Computed values

Formula & Case & Method & Remark & F_max, restoring force on the departing fragment [eV/Å] & Rise of the departing fragment at the greatest force [angstrom] \\
\hline
fluorinated monoclinic HfO2(001), with 7.6 bridging F per nm², then modified (O replaced by 2 F: 0.9 per nm²) & recoil ejection of HfF from the surface, kick along the outward normal to the group HfF as a whole, which has 3 Hf-O and 3 Hf-F bonds to the surface and whose Hf lies 1.70 Å below the highest atom, 1.06 nm² cell at 0 K, one trajectory after a recoil of 16.03 eV, the departing fragment being the kicked atoms with any ligands that hung on them, less any that have broken away & r2SCAN molecular dynamics & may be off, as the trajectory didn't conserve energy well & 6.11 & 1.79 \\